Simulation summary

alpha-quartz silicon dioxide, pair made of arsenic replacing silicon and boron replacing silicon, defect charge of 0 / r²SCAN / Bader charge of O (one atom 2.9 Å from the defect's centre) -1.36 e / Bader charge of Si (one atom 3.2 Å from the defect's centre) 3.23 e / Bader charge of Si (mean over 2 atoms 3.6 Å from the defect's centre) 3.23 e / Bader charge of Si (mean over 2 atoms 3.9 Å from the defect's centre) 3.23 e / Bader charge of O (one atom 4.3 Å from the defect's centre) -1.62 e / Bader charge of Si (one atom 4.5 Å from the defect's centre) 3.23 e